Computed values

r2SCAN gives one hydrogen atom captured by a single vacancy in cubic Ir (#225) (H next to 3 Ir) a vibrational energy ħω of H in the fixed host (lowest of three modes) of 99 meV, a vibrational energy ħω of H in the fixed host (middle of three modes) of 99 meV and a vibrational energy ħω of H in the fixed host (highest of three modes) of 155 meV.

r2SCAN predicts that a Ga atom (bonded to 4 O; 3.18 Å from the defect) at an O vacancy holding two H (charge +2; as one H on metal and a hydroxyl; the missing O was bonded to 2 In, 1 Ga and 1 Zn; nearest metals Zn at 2.0 Å, Ga at 2.1 Å, In at 2.5 Å, In at 2.9 Å and Ga at 3.2 Å) in a-InGaZnO (In:Ga:Zn = 1:2:1) (remark: such values missed their lab check; a learned potential made the glass) has a quadrupole coupling C_Q of ⁷¹Ga of 14.5 MHz and a field-gradient asymmetry η of 0.54.

r²SCAN on r²SCAN+rVV10 geometries predicts that a surface Ru atom (bonded to H and 9 Ru; level with the adsorbate-free surface's top heavy atom; one of 4 alike) beside reacted SiH4 (split into SiH (on Ru) and 3 × H (on Ru)) on clean Ru(0001) (coverage 0.99 per nm²) (remark: other products may be lower) has a Bader charge of Ru (ground state) of 0.02 e and a Bader charge of Ru (with the core hole, counting its charge) of -0.26 e.

optB88-vdW//r²SCAN+rVV10 predicts that the reaction [C5H14NSi]* + Mo(MeCp)(CO)2(NO) → MeCp* + [C5H14NSi]Mo(CO)2(NO)* (Mo(MeCp)(CO)2(NO) = dicarbonyl(methylcyclopentadienyl)(nitrosyl)molybdenum) at a full inhibitor layer of (dimethylamino)trimethylsilane (bound by SiMe3(NMe2) → SiC5H14N* + ½ H2; 2.0 per nm²) on clean W(110) (1.48 nm² cell) (remark: not checked against measurements; from a constrained structure, not a true saddle) has a transition-state energy (relative to the separated reactants) of 2.79 eV and an activation barrier (from the adsorbed state) of 3.56 eV.

ωB97X-D3(BJ) gives gaseous SnH3(CF3)⁻ (doublet, anion of: trihydrido(trifluoromethyl)tin) a zero-point energy of 0.812 eV, a lowest harmonic wavenumber of 92 cm-1 and a highest harmonic wavenumber of 1788 cm-1.

r2SCAN gives Pt2Mo-type Ni<sub>2</sub>V (#71) (remark: not checked against measurements) an electron-phonon coupling constant λ of 0.394, a transport electron-phonon coupling constant λ_tr (along a) of 0.533, a transport electron-phonon coupling constant λ_tr (along b) of 0.388, a transport electron-phonon coupling constant λ_tr (along c) of 0.439 and a logarithmic average phonon energy ω_log of 22.2 meV.

RPBE + defect scattering theory gives the W<sub>Al</sub> defect in tetragonal Al<sub>3</sub>Nb (#139) (the 4d Al site, D022 structure) (remark: not checked against measurements; only the initial slope, as a whole at.% may add far less; may not be converged with the cell's size; spin-orbit coupling would change it) a residual resistivity in the dilute limit (averaged over directions) of 170 μΩ cm per at.%.

rev-vdW-DF2 predicts that breakdown of CH<sub>3</sub>C(C)NCCH already adsorbed on Co/Si-terminated CoSi(100) into CH<sub>3</sub>C(C)NC* and CH* (remark: this method missed its lab check) has an activation barrier from the adsorbed reactant of 1.30 eV.

DLPNO-CCSD(T)/CBS//B3LYP-D4 plus ωB97M-V/SMD solvation gives the aqueous-phase reaction between H<sub>2</sub>O and SiH(SiH<sub>3</sub>)<sub>2</sub>(OSiH<sub>3</sub>) forming Si(OH)(SiH<sub>3</sub>)<sub>2</sub>(OSiH<sub>3</sub>) and H<sub>2</sub> (undissociated molecules at 1 mol/L in pure water, no explicit solvent) (remark: checked against only a few measurements) a Gibbs energy of reaction at 25 °C of -71.5 kJ/mol.

TASK predicts that interstitial H near the interface of Al2O3 on As-terminated In0.5Ga0.5As(001) (1.6 Å into the In0.5Ga0.5As from interface 2, the lower As-terminated (001) face of In0.5Ga0.5As against Al2O3, bonded to 1 As at charge +1, bonded to 1 As at charge -1) (remark: one site in one model; not converged with the cell's size; the same calculation in HSE06 missed its lab check) has an effective correlation energy U (charge 0) of -0.17 eV.

r²SCAN+rVV10 predicts that the reaction Al-N + HBr → Al-Br + H-N of one molecule with one Al-N bond in amorphous AlN (at one 2.06 Å bond picked as typical, with the attacked Al bonded to 4 N, and the leaving N to 5 Al at angles of 90°, 96°, 110° and 154° to the bond) (remark: this method missed its lab check on reaction energies; a learned potential made the glass; other bonds change too; the search is unsure in glasses with a metal; the molecule falls apart with no barrier; the attacked bond doesn't fully break; includes a lasting rearrangement of the glass) has a free energy of reaction (each gas at 1 bar, 25 °C) of 4.15 eV, a free energy of reaction (each gas at 1 bar, 400 °C) of 4.79 eV and a free energy of reaction (each gas at 1 bar, 900 °C) of 5.62 eV.

r²SCAN ΔSCF on HSE06 geometries predicts that an In atom (bonded to 5 O at 2.04 to 2.50 Å; 4.6 Å into the amorphous InGaZn4O7 from the interface) in a stack of amorphous Al<sub>2</sub>O<sub>3</sub> on an amorphous InGaZn<sub>4</sub>O<sub>7</sub> substrate (remark: atoms' shifts narrowly missed their lab check; one small model of the interface) has a core-level In 3d binding-energy shift (relative to the mean line inside the amorphous InGaZn4O7) of 0.42 eV.

PBEsol predicts that tetragonal Al<sub>2</sub>Mg (#141) (r2SCAN structure) has a product ρλ of resistivity and mean free path (constant mean free path, along a) of 7.11 ×10⁻¹⁶ Ω m², a product ρλ of resistivity and mean free path (constant mean free path, along c) of 8.02 ×10⁻¹⁶ Ω m² and a product ρλ of resistivity and mean free path (constant mean free path, from the conductivity's mean over directions) of 7.39 ×10⁻¹⁶ Ω m².

LDA gives wurtzite GaN ((0001) film at -2% biaxial strain, uniform polarization reversal through the layered hexagonal structure) a spontaneous polarization (half the charge switched along c) of 145.2 μC/cm².

r²SCAN+rVV10//rev-vdW-DF2 gives the reaction H2O* + F* → HF* + OH* on Mo(110) (remark: not checked against measurements) a reaction energy (each species adsorbed separately) of 0.30 eV.

rev-vdW-DF2 gives F adatom on Al/Ir-terminated IrAl(110) (remark: this method missed its lab check) an adsorption energy (negative if bound) of -4.53 eV and a formation energy (against HF(g) and H2(g)) of -0.63 eV.